According to r²SCAN on r²SCAN+rVV10 geometries, a surface Ge atom (bonded to 3 Ge, and to Si of the adsorbate; 0.4 Å below the adsorbate-free surface's top heavy atom) beside the adsorbed product of the step SiH2(NEt2)2 → SiH2(NEt2)* + NEt2* on clean (100) surface of germanium with p(2×2) ordering of buckled dimers (surface concentration Γ = 0.78 nm⁻²) (remark: the product may have lower forms) has a Ge Bader charge (ground state) of -0.19 e and a Bader charge of Ge with the core hole (hole charge included) of -0.63 e. According to r2SCAN meta-GGA, a Hf–H defect pair (Hf<sub>Ge</sub>–H<sub>i</sub>) in alpha-quartz germanium dioxide (charge +1, atom: Ge with 4 O at 1.72 to 1.83 Å, 2.3 Å from the defect) has a net Bader charge on Ge in the ground state of 2.50 e and a change in Ge Bader charge relative to the perfect crystal of -0.02 e.